DFT results

We ran AFQMC on the volume (with the RPA's size correction) on Rb₃Au₂Br in I4/mmm and found that its bulk modulus from auxiliary-field quantum Monte Carlo is 15.2 GPa, its equilibrium volume V0 from auxiliary-field QMC is 40.85 Å^3/atom and its AFQMC volume correction is -2.6 %.

When Fe2Al3 in I4/mmm is calculated with r2SCAN+DMFT at 600 K with a fixed double counting, paramagnetic, the DMFT-calculated electronic gap of the paramagnet is 0.0 eV, the mass renormalisation factor within DMFT is 1.38, the Sommerfeld coefficient γ per formula unit from DMFT is 10.0 mJ/(mol K²), the maximum DMFT instantaneous local moment √⟨m_z²⟩ is 1.58 μB and the long-time local moment from DMFT is 0.25 μB.

We ran DFT-r2SCAN on TmN in Fm-3m and found that its B0 is 188 GPa.

We ran DFT-r2SCAN on MnSiB in P21/m and found that its B0 is 211 GPa.